{"compound": "the aqueous equilibrium [Ge(OH)4] + C3H4O4 ⇌ [Ge(C3H3O4)(OH)3] + H2O", "system": "ligand, in any protonation state: malonate", "method": "PBE0-D3(BJ)/SMD//B3LYP-D4 with no outer waters", "remark": "not checked against measurements, and ωB97M-V/SMD's mean absolute error on binding constants is 8.1 log units", "log10 of the equilibrium constant at 25 °C": -2.6}
{"compound": "the aqueous equilibrium [WO4]²⁻ + H3PO4 + H2O ⇌ [WO2(HPO4)(OH)2(H2O)]²⁻", "system": "ligand, in any protonation state: phosphate", "method": "r2SCAN-D4/SMD//B3LYP-D4 with 12 explicit outer waters", "remark": "not checked against measurements, and ωB97M-V/SMD's mean absolute error on binding constants is 1.8 log units", "log10 of the equilibrium constant at 25 °C": 3.7}
{"compound": "the aqueous equilibrium [SnF(OH)3(H2O)2] + HF ⇌ [SnF2(OH)2(H2O)2] + H2O", "method": "ωB97M-V/SMD//B3LYP-D4 with no outer waters", "remark": "not checked against measurements, and ωB97M-V/SMD's mean absolute error on binding constants is 8.1 log units", "log10 of the equilibrium constant at 25 °C": 6.8, "standard Gibbs energy of reaction at 25 °C [kJ/mol]": -38.6}
{"compound": "the aqueous equilibrium [Hf(OH)6]²⁻ + C6H8O7 ⇌ [Hf(C6H5O7)(OH)3]²⁻ + 3 H2O", "system": "ligand, in any protonation state: citrate", "method": "ωB97M-V/SMD//B3LYP-D4 with no outer waters", "remark": "not checked against measurements, and ωB97M-V/SMD's mean absolute error on binding constants is 8.1 log units", "log10 of the equilibrium constant at 25 °C": 28.9, "standard Gibbs energy of reaction at 25 °C [kJ/mol]": -164.9}
{"compound": "complexation equilibrium [ZrCl(OH)₃(H₂O)₂] + H⁺ + Cl⁻ ⇌ [ZrCl₂(OH)₂(H₂O)₂] + H₂O in aqueous medium", "method": "r2SCAN-D4/SMD//B3LYP-D4 with no outer waters and a literature proton hydration energy", "remark": "not checked against measurements, and ωB97M-V/SMD's mean absolute error on binding constants is 8.1 log units", "log10 of the equilibrium constant at 25 °C": 8.3}
{"compound": "aqueous equilibrium [TaO(OH)4(H2O)]⁻ + C2H5NO2 ⇌ [TaO(C2H4NO2)(OH)3]⁻ + 2 H2O", "system": "ligand, in any protonation state: glycinate", "method": "r2SCAN-D4/SMD//B3LYP-D4 with 12 explicit outer waters", "remark": "not checked against measurements, and ωB97M-V/SMD's mean absolute error on binding constants is 1.8 log units", "log10 of the equilibrium constant at 25 °C": 3.2}
{"compound": "conversion of [Hf(OH)₄(H₂O)₂] to [Hf(C₂O₄)(OH)₂(H₂O)₃] in water with uptake of C₂H₂O₄ and release of H₂O", "system": "ligand, in any protonation state: oxalate", "method": "ωB97M-V/SMD//B3LYP-D4 with 12 explicit outer waters", "remark": "not checked against measurements, and ωB97M-V/SMD's mean absolute error on binding constants is 1.8 log units", "log10 of the equilibrium constant at 25 °C": 15.7, "standard Gibbs energy of reaction at 25 °C [kJ/mol]": -89.8}
{"compound": "formation of [Sn(HO₂)₃(OH)₃]²⁻ from [Sn(HO₂)₂(OH)₄]²⁻ and H₂O₂ in aqueous solution with release of H₂O", "system": "ligand, in any protonation state: peroxide", "method": "PBE0-D3(BJ)/SMD//B3LYP-D4 with no outer waters", "remark": "not checked against measurements, and ωB97M-V/SMD's mean absolute error on binding constants is 8.1 log units", "log10 of the equilibrium constant at 25 °C": 0.6}
{"compound": "the aqueous equilibrium [Si(C2H3O2)(OH)4]⁻ + C2H4O2 ⇌ [Si(C2H3O2)2(OH)3]⁻ + H2O", "system": "ligand, in any protonation state: acetate", "method": "LC-ωPBE-D3(BJ)/SMD//B3LYP-D4 with no outer waters", "remark": "not checked against measurements, and ωB97M-V/SMD's mean absolute error on binding constants is 8.1 log units", "log10 of the equilibrium constant at 25 °C": 1.3}
{"compound": "aqueous equilibrium [AsO2(HO2)2]⁻ + H2O2 + H2O ⇌ [As(HO2)3(OH)3]⁻", "system": "ligand, in any protonation state: peroxide", "method": "ωB97M-V/C-PCM//B3LYP-D4 with no outer waters", "remark": "not checked against measurements, and ωB97M-V/SMD's mean absolute error on binding constants is 8.1 log units", "log10 of the equilibrium constant at 25 °C": -0.5}
{"compound": "the aqueous equilibrium [Ge(C2O4)(OH)2(H2O)2] + C2H2O4 ⇌ [Ge(C2O4)2(H2O)2] + 2 H2O", "system": "ligand, in any protonation state: oxalate", "method": "PBE0-D3(BJ)/SMD//B3LYP-D4 with 12 explicit outer waters", "remark": "not checked against measurements, and ωB97M-V/SMD's mean absolute error on binding constants is 1.8 log units", "log10 of the equilibrium constant at 25 °C": 7.2}
{"compound": "aqueous equilibrium [MoO3(OH)]⁻ + H3PO4 + H2O ⇌ [MoO2(HPO4)(OH)(H2O)2]⁻", "system": "ligand, in any protonation state: phosphate", "method": "LC-ωPBE-D3(BJ)/SMD//B3LYP-D4 with no outer waters", "remark": "not checked against measurements, and ωB97M-V/SMD's mean absolute error on binding constants is 8.1 log units", "log10 of the equilibrium constant at 25 °C": 0.8}
{"compound": "conversion of [MoO₂F₂(H₂O)₂] to [MoOF₃(OH)(H₂O)] in water with uptake of HF and release of H₂O", "method": "r2SCAN-D4/SMD//B3LYP-D4 with 12 explicit outer waters", "remark": "not checked against measurements, and ωB97M-V/SMD's mean absolute error on binding constants is 1.8 log units; a species often fell apart among outer waters", "log10 of the equilibrium constant at 25 °C": -7.8}
{"compound": "aqueous equilibrium [WO3(OH)]⁻ + Cl⁻ + H2O + H⁺ ⇌ [WO2Cl(OH)2(H2O)]⁻", "method": "PBE0-D3(BJ)/SMD//B3LYP-D4 with 12 explicit outer waters", "remark": "not checked against measurements, and ωB97M-V/SMD's mean absolute error on binding constants is 1.8 log units", "log10 of the equilibrium constant at 25 °C": -3.7}
{"compound": "conversion of [Ge(OH)₄] to [Ge(C₂H₅O₂)(OH)₃] in water with uptake of C₂H₆O₂ and release of H₂O", "system": "ligand, in any protonation state: ethylene glycol", "method": "ωB97M-V/SMD//B3LYP-D4 with no outer waters", "remark": "not checked against measurements, and ωB97M-V/SMD's mean absolute error on binding constants is 8.1 log units", "log10 of the equilibrium constant at 25 °C": -1.6, "standard Gibbs energy of reaction at 25 °C [kJ/mol]": 9.3}
{"compound": "complexation equilibrium [WOCl(OH)₂(H₂O)₂] + H⁺ + Cl⁻ ⇌ [WOCl₂(OH)(H₂O)₂] + H₂O in aqueous medium", "method": "ωB97M-V/C-PCM//B3LYP-D4 with no outer waters and a literature proton hydration energy", "remark": "not checked against measurements, and ωB97M-V/SMD's mean absolute error on binding constants is 8.1 log units", "log10 of the equilibrium constant at 25 °C": 1.0}
{"compound": "the aqueous equilibrium [TaO(OH)4(H2O)]⁻ + C6H6O2 ⇌ [TaO(C6H4O2)(OH)2(H2O)]⁻ + 2 H2O", "system": "ligand, in any protonation state: catecholate", "method": "ωB97M-V/C-PCM//B3LYP-D4 with no outer waters", "remark": "not checked against measurements, and ωB97M-V/SMD's mean absolute error on binding constants is 8.1 log units", "log10 of the equilibrium constant at 25 °C": 9.4}
{"compound": "ReO₃(OH)(H₂O) + HF = ReO₃F(H₂O)₂ (aqueous)", "method": "r2SCAN-D4/SMD//B3LYP-D4 with no outer waters", "remark": "not checked against measurements, and ωB97M-V/SMD's mean absolute error on binding constants is 8.1 log units", "log10 of the equilibrium constant at 25 °C": 3.9}
{"compound": "the aqueous equilibrium [Ti(OH)4(H2O)2] + Br⁻ + H⁺ ⇌ [TiBr(OH)3(H2O)2] + H2O", "method": "LC-ωPBE-D3(BJ)/SMD//B3LYP-D4 with no outer waters and a literature proton hydration energy", "remark": "not checked against measurements, and ωB97M-V/SMD's mean absolute error on binding constants is 8.1 log units", "log10 of the equilibrium constant at 25 °C": 9.3}
{"compound": "ligand-exchange equilibrium [CrO₃(OH)]⁻ + H₂O₂ ⇌ [CrO₂(O₂)(OH)]⁻ + H₂O in water", "system": "ligand, in any protonation state: peroxide", "method": "r2SCAN-D4/SMD//B3LYP-D4 with no outer waters", "remark": "not checked against measurements, and ωB97M-V/SMD's mean absolute error on binding constants is 8.1 log units", "log10 of the equilibrium constant at 25 °C": 3.5}
{"compound": "reaction [WO₄]²⁻ + C₆H₆O₂ ⇌ [WO₃(C₆H₄O₂)(H₂O)]²⁻ in aqueous solution", "system": "ligand, in any protonation state: catecholate", "method": "r2SCAN-D4/SMD//B3LYP-D4 with no outer waters", "remark": "not checked against measurements, and ωB97M-V/SMD's mean absolute error on binding constants is 8.1 log units", "log10 of the equilibrium constant at 25 °C": 3.6}
{"compound": "formation of [WO₂(C₂H₄NO₂)(OH)(H₂O)] from [WO₂(OH)₂(H₂O)₂] and C₂H₅NO₂ in aqueous solution with release of 2 H₂O", "system": "ligand, in any protonation state: glycinate", "method": "ωB97M-V/SMD//B3LYP-D4 with 12 explicit outer waters plus a DLPNO-CCSD(T) correction found without them", "remark": "not checked against measurements, and ωB97M-V/SMD's mean absolute error on binding constants is 1.8 log units", "log10 of the equilibrium constant at 25 °C": 2.8}
{"compound": "the aqueous equilibrium [MoO3(OH)]⁻ + C6H8O7 ⇌ [MoO2(C6H6O7)(OH)]⁻ + H2O", "system": "ligand, in any protonation state: citrate", "method": "ωB97M-V/SMD//B3LYP-D4 with 12 explicit outer waters", "remark": "not checked against measurements, and ωB97M-V/SMD's mean absolute error on binding constants is 1.8 log units", "log10 of the equilibrium constant at 25 °C": 6.2, "standard Gibbs energy of reaction at 25 °C [kJ/mol]": -35.6}
{"compound": "aqueous equilibrium [Sb(OH)3] + H3PO4 + H2O ⇌ [Sb(H2PO4)(OH)2(H2O)2]", "system": "ligand, in any protonation state: phosphate", "method": "ωB97M-V/SMD//B3LYP-D4 with 12 explicit outer waters plus a DLPNO-CCSD(T) correction found without them", "remark": "not checked against measurements, and ωB97M-V/SMD's mean absolute error on binding constants is 1.8 log units", "log10 of the equilibrium constant at 25 °C": -1.6}
{"compound": "the aqueous equilibrium [Zr(OH)4(H2O)2] + C3H6O3 ⇌ [Zr(C3H4O3)(OH)2(H2O)3] + H2O", "system": "ligand, in any protonation state: L-lactate", "method": "ωB97M-V/C-PCM//B3LYP-D4 with no outer waters", "remark": "not checked against measurements, and ωB97M-V/SMD's mean absolute error on binding constants is 8.1 log units", "log10 of the equilibrium constant at 25 °C": 4.6}
{"compound": "complexation equilibrium [TeCl₂(OH)₂(H₂O)] + H⁺ + Cl⁻ ⇌ [TeCl₃(OH)(H₂O)] + H₂O in aqueous medium", "method": "LC-ωPBE-D3(BJ)/SMD//B3LYP-D4 with no outer waters and a literature proton hydration energy", "remark": "not checked against measurements, and ωB97M-V/SMD's mean absolute error on binding constants is 8.1 log units", "log10 of the equilibrium constant at 25 °C": 4.1}
{"compound": "conversion of [VO(OH)₃] to [VO₂(C₂H₄NO₂)(H₂O)] in water with uptake of C₂H₅NO₂ and release of H₂O", "system": "ligand, in any protonation state: glycinate", "method": "PBE0-D3(BJ)/SMD//B3LYP-D4 with 12 explicit outer waters", "remark": "not checked against measurements, and ωB97M-V/SMD's mean absolute error on binding constants is 1.8 log units", "log10 of the equilibrium constant at 25 °C": -0.7}
{"compound": "conversion of [CrO₂(O₂)(H₂O)] to [CrO(O₂)₂(H₂O)] in water with uptake of H₂O₂ and release of H₂O", "system": "ligand, in any protonation state: peroxide", "method": "ωB97M-V/SMD//B3LYP-D4 with 12 explicit outer waters", "remark": "not checked against measurements, and ωB97M-V/SMD's mean absolute error on binding constants is 1.8 log units", "log10 of the equilibrium constant at 25 °C": 3.8, "standard Gibbs energy of reaction at 25 °C [kJ/mol]": -21.4}
{"compound": "complexation equilibrium [MoO₂Cl(OH)(H₂O)₂] + H⁺ + Cl⁻ ⇌ [MoO₂Cl₂(H₂O)₂] + H₂O in aqueous medium", "method": "ωB97M-V/SMD//B3LYP-D4 with 12 explicit outer waters plus a DLPNO-CCSD(T) correction found without them", "remark": "not checked against measurements, and ωB97M-V/SMD's mean absolute error on binding constants is 1.8 log units", "log10 of the equilibrium constant at 25 °C": -3.2}
{"compound": "aqueous equilibrium [B(OH)4]⁻ + C6H6O2 ⇌ [B(C6H4O2)(OH)2]⁻ + 2 H2O", "system": "ligand, in any protonation state: catecholate", "method": "DLPNO-CCSD(T)/CBS//B3LYP-D4 plus ωB97M-V/SMD solvation with no outer waters", "remark": "not checked against measurements, and ωB97M-V/SMD's mean absolute error on binding constants is 8.1 log units", "log10 of the equilibrium constant at 25 °C": 7.8}
{"compound": "formation of [TiO(C₄H₂O₄)(H₂O)₃] from [Ti(OH)₄(H₂O)₂] and C₄H₄O₄ in aqueous solution with release of 2 H₂O", "system": "ligand, in any protonation state: maleate", "method": "PBE0-D3(BJ)/SMD//B3LYP-D4 with 12 explicit outer waters", "remark": "not checked against measurements, and ωB97M-V/SMD's mean absolute error on binding constants is 1.8 log units", "log10 of the equilibrium constant at 25 °C": 6.8}
{"compound": "conversion of [WO₂(OH)₂(H₂O)₂] to [WO₂F(OH)(H₂O)₂] in water with uptake of HF and release of H₂O", "method": "ωB97M-V/SMD//B3LYP-D4 with 12 explicit outer waters plus a DLPNO-CCSD(T) correction found without them", "remark": "not checked against measurements, and ωB97M-V/SMD's mean absolute error on binding constants is 1.8 log units", "log10 of the equilibrium constant at 25 °C": 2.7}